First-principles data

[PET-OMat-S (machine-learned potential)] Nb3CrAl2C2 [P3m1]: bulk elastic modulus = 160 GPa
[PET-OMat-S (machine-learned potential)] Nd2FeCoO6 [P4/mmm]: volume per atom = 11.4 Å^3/atom
[r²SCAN] W5Mo7 [P2/m], -2% biaxial strain in the (001) plane (remark: doubtful): real part of the complex refractive index at 589 nm = 3.856
[GGA-PBEsol] V4HgO10 [Amm2], on the lattice of V4ZnO10: computed bandgap = 0.00 eV
[TM] IrFeAs [P-62m], constrained to the FeCoAs lattice: DOS near E_F (about ±0.2 eV) = 0.193 states/eV per atom, electron spin polarization in an energy window around E_F = -34.92 %, highest spin moment of any atom = 2.021 μB
[GGA-PBEsol] NbErPb2O6 [Fm-3m]: DOS near E_F (about ±0.2 eV) = 1.050 states/eV per atom, electron spin polarization in an energy window around E_F = -100 %, highest spin moment of any atom = 2.852 μB
[rev-vdW-DF2] Pt2ZrSe3Te3 [P31m]: volume per atom = 26.7 Å^3/atom
[r2SCAN+D3(BJ)-ATM] C16H6F4N2O2 [P2_1/c], at p = 6 GPa (remark: doubtful): directionally averaged hole effective mass (harmonic mean) = 2.520 mₑ
[r²SCAN] MgHf2O5 [Cmcm]: computed bandgap = 5.51 eV
[GGA-PBEsol] LaNaK2F6 [I4/m], (001) plane strained biaxially by -1.5% (remark: doubtful): directionally averaged hole effective mass (harmonic mean) = 3.473 mₑ
[r²SCAN] RuFeBa3O8 [R3m]: formation energy per atom = -2.14 eV/atom
[PET-OMat-S (machine-learned potential)] Sn2Ta5C3 [R-3m]: volume per atom = 14.8 Å^3/atom
[r²SCAN] WLi2NaF6 [R-3] (remark: doubtful: the average over energy may be far from the value at the Fermi level itself, and can even change the other way): DOS near E_F (about ±0.2 eV) = 1.618 states/eV per atom
[GGA-PBEsol] Pd4RuSc5 [P4/mmm]: DOS near E_F (about ±0.2 eV) = 0.521 states/eV per atom, polycrystalline shear modulus in the Voigt-Reuss-Hill approximation = 50.23 GPa, E_Hill = 133.6 GPa, elastic tensor component C11 = 200.6 GPa, elastic tensor component C12 = 94.07 GPa, elastic tensor component C13 = 99.55 GPa
[HSE] ordered AlP0.5Sb0.5 [I-42d], -0.8% uniaxial deformation along [100]: computed bandgap = 1.81 eV
[GGA-PBEsol] Pt4PdCo2 [I4mm]: DOS near E_F (about ±0.2 eV) = 1.205 states/eV per atom, electron spin polarization in an energy window around E_F = -29.55 %, highest spin moment of any atom = 1.987 μB
[LAK] ZnV3 [Pm-3m]: magnetization M = 0.46 Bohr magnetons per atom
[vdW-DF-C09] C2BrNO [P-1], constrained to the C2ClNO lattice (remark: doubtful): directionally averaged hole effective mass (harmonic mean) = 3.285 mₑ
[GGA-PBEsol] Cu3Ag [C2/m], (001) plane strained biaxially by -1.2%: DOS near E_F (about ±0.2 eV) = 0.279 states/eV per atom, average v_F = 10.48 10⁵ m/s, ΔE vs. the undeformed cell = 1.774 meV atom⁻¹, mean in-plane stress (negative in compression) = -1.896 GPa
[HSE] MoCdF6 [R-3], constrained to the ZnMoF6 lattice: highest spin moment of any atom = 1.723 μB
[PET-OMat-S (machine-learned potential)] ordered CaCd0.5Zn0.5Se2 [I-42m]: volume per atom = 31.0 Å^3/atom
[r²SCAN] MgNiC2 [P4/nmm]: elastic tensor component C44 = 52.11 GPa, Hill-averaged Poisson ratio = 0.295, longitudinal acoustic velocity (polycrystalline average) = 7.580 km/s, speed of sound (shear waves, polycrystal) = 4.084 km/s, Debye temperature (elastic) = 624.5 K
[r²SCAN] NiCoP [P4/nmm] (remark: without LO-TO splitting): highest Γ-point phonon frequency = 508 cm⁻¹
[HSEsol] PdSc2Sb3 [P-4m2], (001) plane strained biaxially by +1.5%, remaining dimensions unchanged: computed bandgap = 0.00 eV